an O vacancy near the interface of HfO2/SiO2 on Si(001), 2.2 Å into the amorphous SiO2 from interface 1, the upper (001) face of Si against SiO2, at a site bonded to 2 Si by hybrid DFT (HSE06) (remark: one site in one model; one charge is only metastable; not converged with the cell's size; this method missed its lab check) => transition level above valence band of Si (+2/+1) -0.88 eV, transition level below conduction band of Si (+2/+1) 2.01 eV, transition level above valence band of amorphous SiO2 (+2/+1) 2.92 eV, transition level below conduction band of amorphous SiO2 (+2/+1) 4.56 eV, transition level above valence band of amorphous HfO2 (+2/+1) 2.31 eV, transition level below conduction band of amorphous HfO2 (+2/+1) 3.24 eV
P-doped silica glass (PSG, atomic P/Si = 1/8, Si32P4O74 supercell), one He atom, at one cell's lowest site, centred 2.95 Å from the nearest atom of the undisturbed glass, closest contact He to O 2.96 Å by r2SCAN on r2SCAN+rVV10 geometries (remark: not checked against measurements; the glass is a bond-switching model) => solution energy (from the free gas, negative if bound) 0.00 eV
GaN(0001) surface with 3/4 ML NH2 and 1/4 ML NH3 atop Ga, after substitution of F for 2.9 NH2 per nm², reaction NH2(surface) + 1/2 F2(g) → F(surface) + 1/2 N2(g) + H2(g), 1.05 nm² cell by HSE06//r2SCAN+rVV10 (remark: not checked against measurements; the polar slab has an unscreened field) => mean reaction energy (from zero up to this coverage) -3.00 eV
TiP-type hafnium phosphide (P6_3/mmc) by rev-vdW-DF2 => shortest Hf-Hf distance 3.313 Å, shortest Hf-P distance 2.554 Å
amorphous InGaZnO4 of low density (4.75 g/cm³), Ga atom (bonded to 4 O; 3.67 Å from the defect) (the lower in shift of 2 such) at an O vacancy holding one H (charge +1; as H on metal; the missing O was bonded to 2 In, 1 Ga and 1 Zn; nearest metals Ga at 2.0 Å, In at 2.0 Å, In at 2.5 Å, Zn at 2.8 Å and Zn at 3.5 Å) by DFT (r2SCAN) (remark: not checked against measurements; a learned potential made the glass; without the cell's charged background, about 0.2 eV higher per unit of positive charge; with the core hole its sign may differ) => initial-state Ga 1s binding-energy shift (relative to its element's mean in the defect-free film) -0.12 eV, initial-state Ga 1s binding-energy shift (relative to the same atom without the defect) 0.26 eV
dried amorphous SiO2, with strained, exposed Si and 1.4 free OH per nm², surface O atom (bonded to 2 Si, and to Hf of the adsorbate; 0.6 Å below the adsorbate-free surface's top heavy atom) beside intact adsorbed HfCp(NMe2)3, coverage 0.69 per nm² by r2SCAN ΔSCF on r2SCAN+rVV10 geometries (remark: its lab check passed, but had no case like this; one small patch, and a learned potential made the glass; the surface is metastable, as it has a lower form; partly dissociated, with a bond stretched by over 18%) => core-level O 1s binding energy (from the vacuum level of the adsorbate-free surface, calibrated to one measured line) 537.02 eV, core-level O 1s binding-energy shift (relative to the substrate's own line) -1.15 eV, initial-state part of the O 1s shift (relative to the substrate's own line) -0.21 eV, final-state (screening) part of the O 1s shift (relative to the substrate's own line) -0.94 eV
polar Pca2₁ Hf0.5Zr0.5O2 containing Ga on 6.25% of cation sites together with compensating O-site vacancies on 1.56% of O sites, (111) film at +2% biaxial strain, one quasi-random Hf15Zr15Ga2O63 cell, single domain, axis 1 the long one and 3 along the polarization as counted from fluorite by r2SCAN+rVV10 (remark: not checked against measurements; functionals disagree widely) => piezoelectric constant d33,f of a clamped film (along its normal) -0.47 pm/V
gas-phase dissociative ionization e⁻ + In(OEt) → In⁺ + OEt + 2 e⁻ by CCSD(T)//ωB97X-D3(BJ) (remark: not checked against measurements; a structure keeps a stray imaginary mode) => thermochemical threshold energy at 0 K 9.22 eV
gas-phase dissociative electron attachment e⁻ + InF3(NCMe) → InF2(NCMe)⁻ (as loosely held pieces) + F, NCMe: acetonitrile by B2GP-PLYP-D3(BJ)//ωB97X-D3(BJ) (remark: not checked against measurements) => thermochemical threshold energy at 0 K 1.57 eV
AbA CaC AbA stacked MoS2/MoS2/WS2 heterostructure with WS2 on top, sites lettered from the bottom, anions in capitals, strained to a common lattice by r2SCAN+rVV10 (remark: not checked against measurements) => electron transfer upward from layer 1 to layer 2 -1.80 ×10¹² cm⁻², electron transfer upward from layer 2 to layer 3 0.79 ×10¹² cm⁻²
HCl* + O* → OH* + Cl* on RuAl (100), Al-terminated surface by harmonic transition-state theory on rev-vdW-DF2 (remark: this method missed its lab check on barriers) => log10 of the forward rate constant in s⁻¹ (200 °C, per site at unit coverages) 11.8, log10 of the forward rate constant in s⁻¹ (300 °C, per site at unit coverages) 12.0, log10 of the forward rate constant in s⁻¹ (400 °C, per site at unit coverages) 12.2, log10 of the backward rate constant in s⁻¹ (300 °C, per site at unit coverages) -2.8
amorphous In-Ga oxide (In:Ga = 2:1), O atom (bonded to 1 In and 3 Ga; 3.92 Å from the defect) at an O vacancy holding one H (charge +1; as H on metal; the missing O was bonded to 2 In and 1 Ga; nearest metals Ga at 1.9 Å, In at 2.0 Å, In at 2.1 Å, Ga at 3.4 Å and In at 3.6 Å) by DFT (r2SCAN) (remark: such values missed their lab check; a learned potential made the glass) => quadrupole coupling C_Q of ¹⁷O 2.51 MHz, field-gradient asymmetry η 0.82
MnCl2(10-14), reaction Mn* + 2 Cl* + CH4(g) → Mn vacancy + MnCl(CH3)(g) + HCl(g) at a top Mn atom (originally bonded to 5 Cl), 1.58 nm² cell by r2SCAN+rVV10 (remark: this method missed its lab check on which materials etch) => overall reaction energy per atom removed 4.90 eV
amorphous Si40O70 (SiOₓ, x = 1.75), reaction Si-O + NH3 → Si-NH2 + H-O of one molecule with one Si-O bond, at one 1.61 Å bond picked as typical, with the attacked Si bonded to 4 O, and the leaving O to 2 Si at an angle of 142° to the bond by r2SCAN on r2SCAN+rVV10 geometries (remark: barely checked against measurements; the glass is a bond-switching model; other bonds change too; probably about 0.2 eV too low, to judge by coupled cluster on molecules; includes the molecule's move from another atom, where it may react more easily) => activation barrier (from the molecule's lowest state beside the bond) 2.17 eV
the reaction AlF2* → AlF* + F* on Al-terminated Al3Ti(110) by r2SCAN+rVV10//rev-vdW-DF2 (remark: the same calculation in rev-vdW-DF2 missed its lab check) => activation barrier from the adsorbed reactant 0.69 eV
tetragonal P42/nmc Hf0.5Zr0.5O2 with Ba substituting 3.12% of the cation sites and charge-compensating vacancies on 1.56% of the O sites, clamped to the polar phase's (001) plane at -2% biaxial strain, in its own lowest orientation, one quasi-random Zr16Hf15BaO63 cell by DFT (LDA) (remark: not checked against measurements; the tetragonal cell is distorted, and is tetragonal only on average) => mean optical permittivity 5.37
gaseous HfCp2F2⁻, doublet, anion of: bis(cyclopentadienyl)difluorohafnium by ωB97X-D3(BJ) (remark: more diffuse functions might bind the anion more; the ion is at best metastable) => zero-point energy 4.640 eV
HfF4(100), reaction HfBr2* + 2 F* → Hf vacancy + HfF2Br2(g) at a top Hf atom (originally bonded to 6 F), 1.52 nm² cell by ωB97M-V//r2SCAN+rVV10 (remark: not checked against measurements; a state may be metastable) => desorption energy of the etch product 3.49 eV
amorphous Al2O3/amorphous InGaZnO4 heterostructure, O atom (bonded to 1 H at 0.98 Å, 1 Al at 1.94 Å and 1 Ga at 1.94 Å; bonded to the added H; 0.9 Å into the amorphous InGaZnO4 from the interface) at a Ga vacancy with added 2 H (charge -1; 2.0 Å into the amorphous InGaZnO4 from the interface) in a stack by PBEsol ΔSCF on HSE06 geometries (remark: atoms' shifts narrowly missed their lab check; one small model of the interface; includes a wider rearrangement of the stack; a lower structure may be missing) => core-level O 1s binding-energy shift (relative to the same atom without the defect) 0.93 eV, initial-state part of the O 1s shift (relative to the same atom without the defect) 0.42 eV, final-state (screening) part of the O 1s shift (relative to the same atom without the defect) 0.51 eV
barium silver arsenide BaAg2As2 (I4/mmm), r2SCAN structure by r2SCAN + SOC + Boltzmann transport with a constant relaxation time (remark: the same calculation in r2SCAN missed its lab check on Hall coefficients for a constant mean free path; the mean Hall coefficient's sign depends on the scattering that is assumed) => ordinary weak-field Hall coefficient at 295 K (negative if electron-like) (field along a) 11.8 ×10⁻¹⁰ m³/C, ordinary weak-field Hall coefficient at 295 K (negative if electron-like) (field along c) 1.15 ×10⁻¹⁰ m³/C, ordinary weak-field Hall coefficient at 295 K (negative if electron-like) (averaged over directions) 8.23 ×10⁻¹⁰ m³/C
the aqueous equilibrium [TaO(OH)3(H2O)2] + HF ⇌ [TaF(OH)4(H2O)] + H2O by ωB97M-V/SMD//B3LYP-D4 with no outer waters (remark: not checked against measurements, and ωB97M-V/SMD's mean absolute error on binding constants is 8.1 log units) => log10 of the equilibrium constant at 25 °C 11.1, standard Gibbs energy of reaction at 25 °C -63.2 kJ/mol
polar o-Hf0.5Zr0.5O2 co-doped on the cation sublattice with Ge (6.25%) and Ti (6.25%), stress-free, one quasi-random Hf14Zr14Ge2Ti2O64 cell by DFT (PBEsol) (remark: not checked against measurements; uncertain, as one strain is very soft) => Hill bulk modulus 178 GPa, Hill shear modulus 90 GPa
dissociation step *CCHCHC → *CHCHC + *C on the (321) facet of Mo by r2SCAN+rVV10//rev-vdW-DF2 (remark: not checked against measurements) => reaction energy (each species adsorbed separately) -0.13 eV
rutile-type TiO2 with 1 substitutional Ba on the Ti sublattice and 2 interstitial H per 8-formula-unit cell, lowest arrangement found, stress-free, space group Cm, the ideal rutile cell's axes a ≤ b by DFT (PBEsol) (remark: the same calculation in r2SCAN+rVV10 missed its lab check; the rutile cell is partly reconstructed; undoped rutile TiO2 comes out much too soft) => soft-mode frequency along a 204 cm-1, soft-mode frequency along b 91 cm-1, soft-mode frequency along c 153 cm-1, soft-mode share of the ionic permittivity along a 0.11, soft-mode share of the ionic permittivity along b 0.11, soft-mode share of the ionic permittivity along c 0.13